r2SCAN+rVV10 predicts that the reaction Si-H + HBr → Si-Br + H2 of one molecule with one Si-H bond in a-SiCN:H with 21 at.% H (modeled as Si46N32C26H28) (at one 1.49 Å bond picked for a low product, with the attacked Si bonded to 1 H, 2 N and 1 C, and the leaving H to 1 Si, with the molecule beside it, before it reacts) (remark: the glass is a bond-switching model) has an internuclear distance r between the attacked silicon and the leaving hydrogen of 1.49 angstrom, a Si(attacked)–Br(molecule) distance of 3.97 angstrom, a distance d(Br–H) between the molecule's Br and the H being transferred of 1.46 angstrom and a d(H_leaving–H_transferred) of 1.30 angstrom.